{"formula": "anatase TiO2", "sg": "I4_1/amd, no. 141", "case": "[001] axis strained uniaxially by -2%", "xc": "rigid-ion Morse (force field)", "lowest q = 0 optical phonon frequency ν_opt (minus sign if imaginary) [cm-1]": 260.4}
{"formula": "NiCuAl2", "sg": "P4/mmm", "case": "+1% biaxial strain in the (001) plane", "xc": "GGA-PBE", "lowest q = 0 optical phonon frequency ν_opt (minus sign if imaginary) [cm-1]": 143.6}
{"formula": "NiGa2Se4", "sg": "I-42m", "xc": "PET-OMat-S (machine-learned potential)", "lowest q = 0 optical phonon frequency ν_opt (minus sign if imaginary) [cm-1]": 68.27}
{"formula": "LiGe2N3", "sg": "Cmc2_1, no. 36", "case": "constrained to the LiSi2N3 lattice", "xc": "GGA-PBEsol", "lowest q = 0 optical phonon frequency ν_opt (minus sign if imaginary) [cm-1]": 157.3, "average high-frequency dielectric constant": 5.045, "direction-averaged n(0)": 2.246}
{"formula": "PbPdS2", "sg": "Imma, no. 74", "xc": "PET-MAD-S 1.6 (machine-learned potential)", "lowest q = 0 optical phonon frequency ν_opt (minus sign if imaginary) [cm-1]": 28.69}
{"formula": "HgCl2", "sg": "R-3m", "xc": "DFT-LDA", "lowest q = 0 optical phonon frequency ν_opt (minus sign if imaginary) [cm-1]": 71.80}
{"formula": "ZrGeTe", "sg": "P4/nmm, no. 129", "xc": "PET-OMat-S+D3(BJ) (machine-learned potential)", "lowest q = 0 optical phonon frequency ν_opt (minus sign if imaginary) [cm-1]": 101.2}
{"formula": "Ag2S", "sg": "Cmcm, no. 63", "case": "ε_biax = -1.5% in the (001) plane", "xc": "RPBE", "lowest q = 0 optical phonon frequency ν_opt (minus sign if imaginary) [cm-1]": 35.11}
{"formula": "W2Pt", "sg": "Fm-3m", "xc": "GGA-PBEsol", "lowest q = 0 optical phonon frequency ν_opt (minus sign if imaginary) [cm-1]": 133.8}
{"formula": "rock-salt ZrC", "sg": "Fm-3m, no. 225", "case": "uniaxial ε_[001] = +4.5%, ε⊥ = 0", "xc": "DFT-LDA", "lowest q = 0 optical phonon frequency ν_opt (minus sign if imaginary) [cm-1]": 325.0}
{"formula": "ordered Cd0.5Hg0.5S", "sg": "R3m, no. 160", "xc": "WC", "lowest q = 0 optical phonon frequency ν_opt (minus sign if imaginary) [cm-1]": 27.63}
{"formula": "rock-salt NaI", "case": "ε_biax = +2.4% in the (110) plane", "measured": "unstrained NaI (Fm-3m): electronic permittivity = 2.93, refractive index = 1.7745 (at 589 nm, 298 K)", "xc": "GGA-PBEsol", "lowest q = 0 optical phonon frequency ν_opt (minus sign if imaginary) [cm-1]": 95.31, "average high-frequency dielectric constant": 3.433, "direction-averaged n(0)": 1.853}
{"formula": "ordered Ge1.5Si1.5N4", "sg": "C2, no. 5", "case": "[001] axis strained uniaxially by +1.6%", "xc": "GGA-PBEsol", "lowest q = 0 optical phonon frequency ν_opt (minus sign if imaginary) [cm-1]": 177.2, "average high-frequency dielectric constant": 5.250}
{"formula": "WMoS2Se2", "sg": "Pm", "xc": "SevenNet-l3i5+D3(BJ) (machine-learned potential)", "lowest q = 0 optical phonon frequency ν_opt (minus sign if imaginary) [cm-1]": 99.77}
{"formula": "ordered Mg0.5Zn0.5O", "sg": "R-3m, no. 166", "case": "ε_biax = +0.8% in the (0001) plane", "xc": "PBE+D3", "remark": "doubtful", "lowest q = 0 optical phonon frequency ν_opt (minus sign if imaginary) [cm-1]": 175.2}
{"formula": "Fe2MnNi2", "sg": "R-3m, no. 166", "xc": "MACE-MPA-0 (machine-learned potential)", "lowest q = 0 optical phonon frequency ν_opt (minus sign if imaginary) [cm-1]": 77.52}